Computed values

crystal  system  method  remark  energy of solution at the energetically preferred site (w.r.t. the free gas, negative means bound, median of 5 model cells) [eV]
amorphous SiO2 (densified)  one Ne atom  r²SCAN on r²SCAN+rVV10 geometries  not checked against measurements; the glass is a bond-switching model  -0.03